Computed values

rev-vdW-DF2 predicts that WO₂Cl₂* dissociation into WOCl₂* and O* on the Si-terminated (112) surface of tetragonal WSi₂ with 8.0 preadsorbed Cl atoms per nm² (1.24 nm² cell) (remark: the layer has a lower arrangement that the search missed; the surface itself rearranges; the layer rearranges into a higher form than its reference, and a lower one may exist; may include a further rebuilding of the surface) has a r(W···O) of the scissile bond in the transition structure of 2.67 Å, an imaginary frequency of the transition state (magnitude, rigid slab) of 204 cm^-1, a Bader charge on the adsorbate in the transition state (net) of -3.15 e and a zero-point vibrational energy correction to the forward reaction barrier of -0.02 eV.